Calculated properties

PBEsol gives BSn₃Zr₅ (space group P6₃/mcm) a mean linear thermal expansion at 300 K in the full quasi-harmonic approximation by PBEsol of 8.1 10⁻⁶/K, a share of the other modes' expansion at 300 K that stiffening modes cancel, by PBEsol of 0.0 % and a mismatch with 8 × 10⁻⁶/K of the mean linear thermal expansion from 300 to 1000 K by PBEsol of 0.2 10⁻⁶/K.
As measured, AgIO3 (orthorhombic, Pca21) has a formation enthalpy of -169 kJ/mol (298 K). r2SCAN gives AgIO₃ (space group Pnma) a formation energy of -0.30 eV/atom.
r2SCAN+D4 gives Hg₂O₂·H₂O (space group P2₁) a volume of 13.5 Å³/atom.
rev-vdW-DF2 gives PbCl2-type BaBr₂ a computed band gap of 4.14 eV.
r2SCAN gives Nb2MoGe (space group Ama2) a magnetic moment of 0.00 μB/atom.
r2SCAN gives C₂CsNaPd (space group Pmm2) a density of 3.61 g/cm³ and a cohesive energy of 4.17 eV/atom.
HSE06 gives MgGe2As2S2 (space group P-3m1) a computed least direct gap of 1.84 eV.
r2SCAN+rVV10 gives AgCd2AlTe4 (space group I-42m) a density-of-states mass of the electrons of 0.12 mₑ, an electron mass in the lightest direction of 0.13 mₑ, an electron mass in the heaviest direction of 0.13 mₑ, an electrons' distance to the next band at their edge of 1.16 eV, a density-of-states mass of the holes of 1.00 mₑ and a hole mass in the lightest direction of 0.60 mₑ.